{"compound": "MoMn2Pt", "space_group": "P4/mmm", "system": "on the lattice of CrMn2Pt", "method": "r²SCAN", "remark": "doubtful: a control may not isolate what it is meant to, or may not be quite as described", "electronic DOS in a window of about ±0.2 eV centered on the Fermi energy [states/eV per atom]": 0.573, "mean magnitude of the group velocity on the Fermi surface [10⁵ m/s]": 3.564, "spin polarisation of the electronic states near the Fermi level [%]": -28.97, "maximum spin magnetic moment on a single atom [Bohr magnetons]": 3.167}
{"compound": "In3Y", "space_group": "P6_3/mmc", "method": "GGA-PBEsol", "remark": "doubtful", "electronic DOS in a window of about ±0.2 eV centered on the Fermi energy [states/eV per atom]": 0.423}
{"compound": "ZnFe", "space_group": "Pm-3m", "method": "mTASK", "magnetic moment [μB per atom]": 1.5}
{"compound": "Au6NbTa2", "space_group": "R-3m", "method": "r²SCAN", "mean atomic volume [A^3/atom]": 17}